Computed values

With HSE06 + one-dimensional multiphonon theory, we obtain for Ni_Sn in rutile stannic oxide (spin-polarized, total moment 1 μB at charge state +1 and 0 μB at charge state 0) (remark: such values missed their lab check badly, and real capture can be far faster) a hole capture cross-section σ_p at room temperature via direct multiphonon emission, defect charge q = 0 before capture of 1.4e-15 cm², a hole capture cross-section σ_p at 150 K via direct multiphonon emission, defect charge q = 0 before capture of 5.6e-16 cm², a hole capture cross-section σ_p at 450 K via direct multiphonon emission, defect charge q = 0 before capture of 2.4e-15 cm², a hole trapping coefficient at room temperature via direct multiphonon emission, trap charge state 0 prior to capture of 1.4e-08 cm³/s and an E_a of the hole-capture cross-section σ_p(T) around 300 K (initial charge state q = 0) of 0.04 eV. With r²SCAN+rVV10, we obtain for zinc blende AlN co-doped with 8.33% Li and 8.33% P on the cation sites (unstressed, disorder represented by a single Al40Li4P4N48 quasirandom cell) an ECN of N of 3.6 and an average bond length l_av of N of 1.852 Å. Calculations on zinc blende ZnO co-doped with 4.17% Na and 4.17% Y on the cation sites (unstressed, disorder represented by a single Zn44Na2Y2O48 quasirandom cell) with r²SCAN+rVV10 yield a cell volume normalized per cation site of 24.04 Å3. With r²SCAN with half a core hole, we obtain for an O atom (neighbours Ga at 1.90 Å (which has 5 O), Ga at 1.99 Å (5 O), In at 2.22 Å (6 O), In at 2.37 Å (6 O)) in amorphous In-Ga-Zn-O (In:Ga:Zn = 2:3:1) (defect-free, melt-quenched sample 2, broadened by 1 eV, energy scale aligned to the experimental peak of ZnO) (remark: not checked against measurements; a learned potential made the glass) an O K-edge absorption cross section at the 1st of 3 peaks of 1.75 Mb, an O K-edge XAS peak cross-section (peak 2 of 3) of 0.83 Mb and a photoabsorption cross-section σ at the 3rd of 3 O K-edge peaks of 0.87 Mb.